* amorphous In-Ga-Zn oxide (In:Ga:Zn = 1:2:1), In atom (bonded to 6 O; 3.74 Å from the defect) at an O vacancy (charge +2; the missing O was bonded to 3 Ga; nearest metals Ga at 2.0 Å, Ga at 2.1 Å, Ga at 2.2 Å, Zn at 2.7 Å and Zn at 3.1 Å): HSE06 on r2SCAN geometries (remark: such values missed their lab check, which had only other elements; a learned potential made the glass) quadrupole coupling C_Q of ¹¹⁵In 187 MHz